Calculated properties

ordered Mg0.5Cd0.5S (R3m), +0.75% equibiaxial strain in (0001) | mBEEF | strain energy: 0.759 meV per atom | mean in-plane stress σ_∥ (positive = tensile): 0.839 GPa
NaAg2InCl6 (R3), -1.5% biaxial strain in the (0001) plane | GGA-PBEsol | strain energy: 1.545 meV per atom | mean in-plane stress σ_∥ (positive = tensile): -0.688 GPa
CdN6 (C2), +1.2% [100] uniaxial strain | r2SCAN+SOC | strain energy: 0.171 meV per atom | uniaxial stress σ (positive in tension): 0.344 GPa
CsCl-type KH (Pm-3m), -2.4% biaxial strain in the (001) plane | r²SCAN (remark: doubtful) | strain energy: 3.907 meV per atom
t-hafnia, [001]–[110] shear strain: +5.4% | GGA-PBEsol | strain energy: 3.345 meV per atom | shear stress component: 1.812 GPa
WMo2 (P-1), +3% equibiaxial strain in (010) | PET-MAD-S 1.6 (machine-learned potential) | strain energy: 31.07 meV per atom | mean in-plane stress σ_∥ (positive = tensile): 10.22 GPa
In3Ga4P6As (R3m), +3% equibiaxial strain in (0001) | GGA-PBEsol | strain energy: 18.66 meV per atom | mean in-plane stress σ_∥ (positive = tensile): 4.183 GPa
FrRbAg2Te2 (P-3m1), [11-20]–[1-100] shear strain: +1.12% | rev-vdW-DF2 | strain energy: 0.242 meV per atom | shear stress component: 0.192 GPa
Se4O9 (R-3), -2% biaxial strain in the (0001) plane | r2SCAN+D3(BJ)-ATM | strain energy: 3.310 meV per atom | mean in-plane stress σ_∥ (positive = tensile): -2.385 GPa
GaAl2N3 (P4/nmm), +1.2% equibiaxial strain in (110) | r²SCAN | strain energy: 3.276 meV per atom | mean in-plane stress σ_∥ (positive = tensile): 5.029 GPa
Cu3Ni3Sn2 (Fmmm), +3% equibiaxial strain in (100) | GGA-PBEsol (remark: doubtful) | strain energy: 8.168 meV per atom
rutile SnO2 (P42/mnm), +0.75% biaxial strain in the (100) plane | r²SCAN | strain energy: 1.110 meV per atom | mean in-plane stress σ_∥ (positive = tensile): 2.144 GPa